Simulation summary

crystal & system & theory & remark & Eth (thermochemical, 0 K) [eV] \\
\hline
dissociative ionization of gaseous TaHF4 into TaF4 + H⁺ + 2 e⁻ by electron impact & - & CCSD(T)//ωB97X-D3(BJ) & not checked against measurements & 16.53 \\
gas-phase dissociative electron attachment e⁻ + SnCl2(NEtMe) → SnCl2⁻ + NEtMe & - & ωB97M-V//ωB97X-D3(BJ) & not checked against measurements & -0.57 \\
gas-phase dissociative ionization e⁻ + Sn(CH2tBu)Cl3 → Sn(CH2tBu)Cl2 + Cl⁺ + 2 e⁻ & - & r2SCAN-D4//ωB97X-D3(BJ) & not checked against measurements & 16.69 \\
dissociative ionization of gaseous TaCl2Br3 into TaCl2Br2 + Br⁺ + 2 e⁻ by electron impact & - & B2GP-PLYP-D3(BJ)//ωB97X-D3(BJ) & not checked against measurements & 14.74 \\
the gas-phase dissociative electron attachment e⁻ + W(OH)2 → W(OH)⁻ + OH & - & CCSD(T)//ωB97X-D3(BJ) & not checked against measurements; a ground state's spin is unsure & 4.44 \\
gas-phase dissociative ionization e⁻ + CrO2HEt → CrO2H⁺ (rearranged) + C2H5 + 2 e⁻ & - & CCSD(T)//ωB97X-D3(BJ) & not checked against measurements; some of this molecule's thresholds have a large triples correction; spin-contaminated & 10.30 \\
RuHF⁺ + H + 2e⁻ channel in electron ionization of gaseous RuH2F & - & CCSD(T)//ωB97X-D3(BJ) & not checked against measurements; a species has a lower, rearranged form & 11.27 \\
dissociative electron attachment to gas-phase SeO2(OH) yielding SeO(OH)⁻ + O & - & r2SCAN-D4//ωB97X-D3(BJ) & not checked against measurements & 1.50 \\
the gas-phase dissociative electron attachment e⁻ + Si(O)HMe → Si(O)H + CH3⁻ & - & CCSD(T)//ωB97X-D3(BJ) & not checked against measurements & 3.52 \\
gas-phase dissociative electron attachment e⁻ + InMeBr → InMe + Br⁻ & - & PBE0-D3(BJ)//ωB97X-D3(BJ) & not checked against measurements & -0.90 \\
dissociative ionization of gaseous TiH3Cl into TiH3 + Cl⁺ + 2 e⁻ by electron impact & - & PBE0-D3(BJ)//ωB97X-D3(BJ) & not checked against measurements & 17.37 \\
electron-induced dipolar dissociation of gaseous GaH2(NiPr2) into H⁻ and GaH(NiPr2)⁺ & - & PBE0-D3(BJ)//ωB97X-D3(BJ) & not checked against measurements & 8.59 \\
electron-induced dipolar dissociation of gaseous TiF3 into F⁻ and TiF2⁺ & - & CCSD(T)//ωB97X-D3(BJ) & not checked against measurements & 11.01 \\
gas-phase dissociative ionization e⁻ + Ir(CO)(PMe3) → Ir(CO)⁺ + PMe3 + 2 e⁻ & - & ωB97M-V//ωB97X-D3(BJ) & not checked against measurements & 10.71 \\
gas-phase dissociative electron attachment e⁻ + GeH3(SMe) → GeH3 + SMe⁻ & - & ωB97M-V//ωB97X-D3(BJ) & not checked against measurements & 1.32 \\
the gas-phase dissociative ionization e⁻ + ZnF(acac) → Zn(acac) + F⁺ + 2 e⁻ & acac: acetylacetonato & PBE0-D3(BJ)//ωB97X-D3(BJ) & not checked against measurements & 22.60 \\
gas-phase ion-pair formation e⁻ + ZrCpF → ZrCp⁺ + F⁻ + e⁻ & - & ωB97M-V//ωB97X-D3(BJ) & not checked against measurements & 8.94 \\
gas-phase dissociative ionization e⁻ + GaMe(tBu) → GaMe⁺ + tBu + 2 e⁻ & - & PBE0-D3(BJ)//ωB97X-D3(BJ) & not checked against measurements & 8.65 \\
dissociative electron attachment to gas-phase MoH5 yielding MoH4⁻ + H & - & r2SCAN-D4//ωB97X-D3(BJ) & not checked against measurements & 0.94 \\
gas-phase dissociative ionization e⁻ + MoCpF2 → MoF2⁺ + Cp + 2 e⁻ & - & PBE0-D3(BJ)//ωB97X-D3(BJ) & not checked against measurements; a ground state's spin is unsure & 12.31 \\
the gas-phase dissociative electron attachment e⁻ + SiCl2Br → SiCl2 + Br⁻ & - & PBE0-D3(BJ)//ωB97X-D3(BJ) & not checked against measurements & -0.93 \\
the gas-phase dissociative electron attachment e⁻ + SnEt2Cl → SnEt2⁻ + Cl & - & r2SCAN-D4//ωB97X-D3(BJ) & not checked against measurements & 2.30 \\
electron-induced dipolar dissociation of gaseous InHBr into H⁻ and InBr⁺ & - & CCSD(T)//ωB97X-D3(BJ) & not checked against measurements & 9.29 \\
gas-phase reaction e + MoF → Mo⁺ + F + 2e & - & PBE0-D3(BJ)//ωB97X-D3(BJ) & not checked against measurements & 11.86 \\